Calculated properties

Task: estimate the LDA result for the (110) surface of CaMgAgGa (space group F-43m) (7.3 Å film).
Answer: density of states within about 0.2 eV of the Fermi level 0.552 states/eV per atom

Q: What does GGA-PBEsol give for CeTiGe (space group P4/nmm)?
A: The density of states within about 0.2 eV of the Fermi level is 2.413 states/eV per atom, the spin polarisation near the Fermi level is 16.75 % and the largest spin moment on one atom is 0.156 μB.

Q: What does HSE06 give for ZrPdIn2 (space group Cmcm)?
A: The density of states within about 0.2 eV of the Fermi level is 0.468 states/eV per atom.

Task: estimate the GGA-PBEsol result for the (0 1 0) surface plane of Nb3Ta10 (space group P-1) (16.2 Å thick film).
Answer: density of states within about 0.2 eV of the Fermi level 1.301 states/eV per atom

Q: What does r²SCAN give for the (11-20) surface plane of AlCuNiZr (space group P-6m2) (10.3 Å thick film)?
A: The density of states within about 0.2 eV of the Fermi level is 0.680 states/eV per atom.

Q: What does GGA-PBEsol give for NbNi3 (space group P63/mmc)?
A: The density of states within about 0.2 eV of the Fermi level is 0.559 states/eV per atom.

Task: estimate the HSE06 result for the (1 1 0) surface plane of Cr2N2TiW (space group P4mm) (8.3 Å thick film).
Answer: density of states within about 0.2 eV of the Fermi level 0.268 states/eV per atom

Q: What does vdW-DF-cx give for the (110) surface of TiNb (space group P4/mmm) (12.1 Å film)?
A: The density of states within about 0.2 eV of the Fermi level is 1.525 states/eV per atom.

Task: estimate the HSE06 result for PtSn4-type IrSn4 (remark: doubtful).
Answer: density of states within about 0.2 eV of the Fermi level 0.317 states/eV per atom

Task: estimate the TM result for La2Sc3 (space group R-3m).
Answer: density of states within about 0.2 eV of the Fermi level 1.240 states/eV per atom

Task: estimate the GGA-PBEsol result for the (1 1 0) surface plane of Fe2GeMn (space group F-43m) (6.0 Å thick film).
Answer: density of states within about 0.2 eV of the Fermi level 0.888 states/eV per atom, spin polarisation near the Fermi level -13.90 % and largest spin moment on one atom 3.072 μB

Q: What does GGA-PBEsol give for a slab model of the (10-10) surface of In2Rh (thickness ≈ 13 Å, Al substituted for the outermost In)?
A: The density of states within about 0.2 eV of the Fermi level is 0.425 states/eV per atom.

Q: What does TM give for Al3Ru2Zn (space group P4/mmm)?
A: The density of states within about 0.2 eV of the Fermi level is 0.278 states/eV per atom.

Q: What does r²SCAN give for the (0 1 0) surface plane of C4TaW2Zr (space group P21/m) (4.7 Å thick film)?
A: The density of states within about 0.2 eV of the Fermi level is 0.426 states/eV per atom.

Task: estimate the r²SCAN result for the (110) surface of Fe2CoNi4 (space group I4/mmm) (3.5 Å film).
Answer: density of states within about 0.2 eV of the Fermi level 1.030 states/eV per atom, spin polarisation near the Fermi level -70.08 % and largest spin moment on one atom 3.261 μB

Q: What does optPBE-vdW give for the (1 1 0) surface plane of CaScSe2 (space group P4/mmm) (11.2 Å thick film) (remark: doubtful)?
A: The density of states within about 0.2 eV of the Fermi level is 0.484 states/eV per atom.